Simulation summary

| compound | case | method | remark | initial-state ΔBE(In 1s) vs. the In mean in the defect-free film [eV] | initial-state indium 1s core-electron binding energy minus that of the same atom without the defect [eV] |
|---|---|---|---|---|---|
| amorphous InGaZnO4 of low density (4.75 g/cm³) | In atom (bonded to 5 O; 3.54 Å from the defect) at interstitial H (charge -1; as H on metal; nearest metals Ga at 1.5 Å, In at 3.0 Å, Ga at 3.2 Å, Ga at 3.4 Å and Ga at 3.5 Å) | r2SCAN meta-GGA | not checked against measurements; a learned potential made the glass; usually not the lowest form at this charge; without the cell's charged background, about 0.2 eV higher per unit of positive charge; with the core hole its sign may differ | -0.57 | -0.01 |